Simulation summary

| formula | space group | method | result |
|---|---|---|---|
| Cu2ZrIn | P63/mmc | DFT (r2SCAN) | first-neighbor distance r(Cu–Cu) 2.46 angstrom; Cu–In nearest-neighbor distance 2.65 angstrom; Cu–Zr nearest-neighbor distance 2.79 angstrom |
| VGaAl$_2$ intermetallic | #139 | DFT (r2SCAN) | ⟨V$_{Bader}$⟩(V) 13.4 Å³; ⟨V$_{Bader}$⟩(Ga) 17.6 Å³; ⟨V$_{Bader}$⟩(Al) 13.3 Å³ |
| Ti$_2$NiPt intermetallic | #59 | DFT (r2SCAN) | Ti 3d PDOS at E$_F$ (states/eV/Ti atom) 0.48; Ni 3d PDOS at E$_F$ (states/eV/Ni atom) 0.20; Pt 5d PDOS at E$_F$ (states/eV/Pt atom) 0.12 |
| C$_{14}$H$_{12}$O$_2$S$_2$ | #2 | r2SCAN+rVV10 | C 2p orbital occupancy per atom 2.9; occupied C 2p band centre relative to the VBM -4.73 eV; H 1s orbital occupancy per atom 0.7; occupied H 1s band centre relative to the VBM -5.57 eV; O 2p orbital occupancy per atom 4.8; occupied O 2p band centre relative to the VBM -2.73 eV |
| Li$_2$BaThBr$_8$ (lithium barium thorium bromide) | #10 | r2SCAN+rVV10 shifted to the HSE06 gap | direct-transition absorption onset at α = 1 × 10⁴ cm⁻¹ 4.77 eV; calculated offset of the absorption onset above the band gap 0.10 eV; direct-transition absorption onset at α = 10 × 10⁴ cm⁻¹ 5.10 eV; direct optical absorption coefficient α at λ = 589 nm 0.00 per μm; η$_{max}$ of an ideal 0.5 μm thick solar cell (direct transitions only) 0.0 % |
| TiV2Fe3 | P4/mmm | DFT (r2SCAN) | shear modulus G 86.5 GPa; elastic modulus 208 GPa; Poisson ratio (ν) 0.20; ρ 6.75 g cm⁻³; bulk modulus 116 GPa; A$_U$ 0.00 |
| ClO$_3$STl | #166 | DFT (r2SCAN) | ab-plane effective electron mass 3.4 m_0; electron mass parallel to the c-axis 0.69 m_0 |
| (XeF2)(N2O4) | P-1 | r2SCAN+rVV10 shifted to the HSE06 gap | direct-transition absorption onset at α = 1 × 10⁴ cm⁻¹ 4.40 eV; calculated offset of the absorption onset above the band gap 0.42 eV; direct-transition absorption onset at α = 10 × 10⁴ cm⁻¹ 4.83 eV; direct optical absorption coefficient α at λ = 589 nm 0.00 per μm; η$_{max}$ of an ideal 0.5 μm thick solar cell (direct transitions only) 0.0 % |